β-Si3N4(0001) with a mixed termination of 6.0 NH2 nm⁻² and 6.0 NH nm⁻², etch step (*N)2(*NH)Ti(NH2) + HF(g) + H2O(g) → (*N)2(*NH)TiF + H2O(g) + NH3(g) (HF replacing NH2, with H2O as the proton's relay; Ti in place of the reacting Si atom), lateral cell size: 1.50 nm²; r²SCAN+rVV10 (remark: not checked against measurements); total adsorption energy of the two co-adsorbed reactants (negative for exothermic adsorption) -1.38 eV; E(separated products) − E(separated reactants) -1.36 eV; adsorbed product complex energy with respect to the isolated reactants -2.17 eV; combined desorption energy of the two volatile products 0.81 eV
amorphous SiO2 with 4.1 Si-CH3 per nm², etch step (*O)3Si(CH3) + HF(g) + HF(g) → (*O)2SiF(CH3) + *OH + HF(g) (HF breaking the Si-O back bond, with a second HF as the proton's relay), at the Si that starts bonded to O at 1.62, O at 1.64, O at 1.67 and C at 1.85 Å, whose 1.62 Å bond breaks, 1.45 nm² cell; r²SCAN+rVV10 (remark: not checked against measurements; one patch of a glass that a learned potential made; one site of one small amorphous model); total adsorption energy of the two co-adsorbed reactants (negative for exothermic adsorption) -0.95 eV; rxn energy (sep. reactants → sep. products, best site found) -2.14 eV
Si(100) 2×1 with each dimer OH-capped on one atom and H-capped on the other, the OH-capped atoms all on the same side of the row, etch step (*Si)2(*SiH)Si(OH) + HF(g) + H2O(g) → (*Si)2(*SiH)SiF + H2O(g) + H2O(g) (HF replacing OH, with H2O as the proton's relay), in-plane supercell area: 1.18 nm2; r²SCAN+rVV10 (remark: not checked against measurements); total adsorption energy of both molecules before reaction, negative if bound -1.49 eV; E_rxn, isolated reactants to isolated products -0.35 eV; final-state energy before desorption, relative to the separated reactants -1.19 eV; desorption energy (E_des) of both product molecules 0.84 eV
Ge(110), with one H on each top Ge atom, etch step (*Ge)(*GeH)2GeH + HF(g) + HF(g) → (*Ge)(*GeH)2GeF + HF(g) + H2(g) (HF replacing H, with a second HF as the proton's relay), 1.36 nm² cell; HSE06-D3(BJ)//r²SCAN+rVV10 with a CCSD(T) cluster correction (remark: not checked against measurements); total adsorption energy of the two co-adsorbed reactants (negative for exothermic adsorption) -0.38 eV; E(separated products) − E(separated reactants) -0.25 eV; adsorbed product complex energy with respect to the isolated reactants -0.68 eV; combined desorption energy of the two volatile products 0.43 eV
H-terminated Si0.5Ge0.5(100)-(2×1) surface with one H per dimer atom, etch step (*Ge)Ge(OH)3 + H2O(g) + H2O(g) → *GeH + Ge(OH)4(g) + H2O(g) (H2O breaking the last Ge-Ge back bond, with a second H2O as the proton's relay; once the site has reacted with 2 H2O), in-plane supercell area: 1.22 nm2; rev-vdW-DF2//r²SCAN+rVV10 (remark: not checked against measurements; one random arrangement of the alloy); total adsorption energy of both molecules before reaction, negative if bound -0.97 eV; E_rxn, isolated reactants to isolated products 0.33 eV; final-state energy before desorption, relative to the separated reactants -0.50 eV; desorption energy (E_des) of both product molecules 0.83 eV
GaN(0001), with three F for every four top Ga atoms, etch step *GaF2 + *N + HF(g) + H2O(g) → *GaF2-F + *N-H + H2O(g) (HF splitting its H-F bond over GaF2 and N, with H2O as the proton's relay), in-plane supercell area: 1.05 nm2; r²SCAN+rVV10 (remark: not checked against measurements; the polar slab has an unscreened field); total adsorption energy of both molecules before reaction, negative if bound -3.26 eV